| Formula | System | Method | Remark | Result |
|---|---|---|---|---|
| reaction Ru(cymene)(chd)* → Ru(cyclo[C(CH(CH3)2)CHCHC(CH2)CHCH])(chd)* + H* on Ru(0001) | chd: 1,3-cyclohexadiene, cymene: p-cymene | harmonic transition-state theory on r2SCAN+rVV10//rev-vdW-DF2 | the same calculation in rev-vdW-DF2 missed its lab check on barriers | log10 of the rate constant of the forward reaction in s⁻¹ at 200 °C 10.3; log10 of the rate constant of the forward reaction in s⁻¹ at 300 °C 10.8; log10 of the rate constant of the forward reaction in s⁻¹ at 400 °C 11.2; log10 of the site-normalized backward rate constant in s⁻¹ at unit coverages, 300 °C -17.5; log10 of the reaction probability per incident gas molecule at 300 °C 0.0 |
| the reaction Ti(NH2)F4* + H* → Ti(NH2)F3* + HF* on N/Ti-terminated TiN(100) | - | harmonic transition-state theory on rev-vdW-DF2 | this method missed its lab check on barriers; a reactant or product has no intact minimum | log10 of the forward rate coefficient in s⁻¹ per surface site at 200 °C, for unit coverages of the reactants -4.4; log10 of the forward rate coefficient in s⁻¹ per surface site at 300 °C, for unit coverages of the reactants -1.3; log10 of the forward rate coefficient in s⁻¹ per surface site at 400 °C, for unit coverages of the reactants 0.9 |
| bond scission of adsorbed CCHCHCHCC that gives CHCHCHC* and C2* on the Al-terminated (100) surface of RuAl | - | harmonic transition-state theory on RPBE//rev-vdW-DF2 | - | log10 of the rate constant of the forward reaction in s⁻¹ at 200 °C 5.9; log10 of the rate constant of the forward reaction in s⁻¹ at 300 °C 7.3; log10 of the rate constant of the forward reaction in s⁻¹ at 400 °C 8.3; log10 of the site-normalized backward rate constant in s⁻¹ at unit coverages, 300 °C 8.8 |
| RhCl(PF3)* dissociation into RhCl* and PF3* on N-precovered Rh(111) (6.0 N/nm²) | slab area 1.01 × 10⁻¹⁴ cm² per cell | harmonic transition-state theory on r2SCAN+rVV10//rev-vdW-DF2 | the same calculation in rev-vdW-DF2 missed its lab check on clean surfaces' barriers; the layer has a lower arrangement that the search missed; the slab's lower magnetic state isn't used | log10 of the rate constant of the forward reaction in s⁻¹ at 200 °C 1.2; log10 of the rate constant of the forward reaction in s⁻¹ at 300 °C 3.1; log10 of the rate constant of the forward reaction in s⁻¹ at 400 °C 4.5 |
| reaction MoCp2* → Mo(Cp)* + (Cp)* on Mo(110) | - | harmonic transition-state theory on r2SCAN+rVV10//rev-vdW-DF2 | the same calculation in rev-vdW-DF2 missed its lab check on barriers | log10 of the rate constant of the forward reaction in s⁻¹ at 200 °C 7.5; log10 of the rate constant of the forward reaction in s⁻¹ at 300 °C 8.6; log10 of the rate constant of the forward reaction in s⁻¹ at 400 °C 9.3; log10 of the site-normalized backward rate constant in s⁻¹ at unit coverages, 300 °C 7.7 |
| CHNH* dissociation to CNH* + H* on Si-terminated IrSi(011) (cell axes ordered b < a < c) | - | harmonic transition-state theory on RPBE//rev-vdW-DF2 | - | log10 of the rate constant of the forward reaction in s⁻¹ at 200 °C 1.8; log10 of the rate constant of the forward reaction in s⁻¹ at 300 °C 3.8; log10 of the rate constant of the forward reaction in s⁻¹ at 400 °C 5.2; log10 of the site-normalized backward rate constant in s⁻¹ at unit coverages, 300 °C 7.0 |
| the reaction CH2CHCC* → CHCHCC* + H* on Al/Co-terminated CoAl(110) | - | harmonic transition-state theory on rev-vdW-DF2 | this method missed its lab check on barriers | log10 of the rate constant of the forward reaction in s⁻¹ at 200 °C 11.9; log10 of the rate constant of the forward reaction in s⁻¹ at 300 °C 12.1; log10 of the rate constant of the forward reaction in s⁻¹ at 400 °C 12.3; log10 of the site-normalized backward rate constant in s⁻¹ at unit coverages, 300 °C 7.4 |
| dissociation of adsorbed cyclo[CH(O)CH2CHCHCHCHCH2CH] into cyclo[C(O)CH2CHCHCHCHCH2CH]* and H* on Cu(111) | - | harmonic transition-state theory on rev-vdW-DF2 | this method missed its lab check on barriers | log10 of the rate constant of the forward reaction in s⁻¹ at 200 °C 6.9; log10 of the rate constant of the forward reaction in s⁻¹ at 300 °C 8.2; log10 of the rate constant of the forward reaction in s⁻¹ at 400 °C 9.1; log10 of the site-normalized backward rate constant in s⁻¹ at unit coverages, 300 °C 3.5 |